Calculated properties

Formula & Symmetry & Functional & Average distance d$_{avg}$ from Sr to the 18 nearest atoms [Å] \\
\hline
BaSrPt$_2$Sb$_6$ & Amm2 & GGA-PBE & 3.799 \\